Calculated properties

With r2SCAN+rVV10, we obtain for Ba3Ge2P4 (C2/c) an energy offset between the first and second valence bands of 0.19 eV.
With r²SCAN, we obtain for ZnSrOS (Pnma, No. 62) an energy offset between the first and second valence bands of 0.00 eV.